DFT results

## K<sub>2</sub>Se<sub>3</sub>Ti (space group Cmc2<sub>1</sub>)
r²SCAN, at 0 K, by one route results
spontaneous polarisation: 1.8 μC/cm²

## CmPS<sub>3</sub> (space group P2<sub>1</sub>2<sub>1</sub>2<sub>1</sub>)
r²SCAN+rVV10 results
theoretical least direct gap: 1.49 eV

## CaCuNiTe<sub>3</sub> (space group P1)
r²SCAN results
remark: the magnetic order is undecided
net magnetic moment: 0.05 μB/atom

## Co<sub>4</sub>Fe<sub>3</sub> (space group R-3)
r²SCAN results
volume: 11.3 Å³/atom

## O<sub>5</sub>Sc<sub>2</sub>Ti (space group C2/m)
r²SCAN results
formation energy: -3.60 eV/atom

## BeCl<sub>4</sub>Li<sub>2</sub> (space group Pnma)
r²SCAN0 results
net magnetic moment: 0.00 μB/atom

## NiFe2SiO6 (space group P21/c)
HSE06 results
theoretical band gap: 3.59 eV

## Fe<sub>5</sub>GeZr (space group Pmma)
r²SCAN results
remark: the magnetic order is undecided
largest atomic moment: 2.83 μB
magnetisation: 1.51 T
size of the spin polarisation at Fermi level: 43 %
lead of parallel spins over the best other order: 3 meV per magnetic atom